Computed values

crystal	symmetry	case	theory	Bader atomic charge at a single Si site (distance to defect centre: 1.7 Å) [e]	average partial charge from Bader analysis of 2 oxygen atoms 2.3 Å away from the defect center [e]	Bader atomic charge at a single O site (distance to defect centre: 2.4 Å) [e]	average partial charge from Bader analysis of 2 oxygen atoms 2.6 Å away from the defect center [e]	Bader atomic charge at a single O site (distance to defect centre: 2.7 Å) [e]	Bader atomic charge at a single O site (distance to defect centre: 2.8 Å) [e]
alpha-quartz SiO2	P3221	interstitial F, charge -1	r²SCAN	3.26	-1.60	-1.61	-1.61	-1.61	-1.61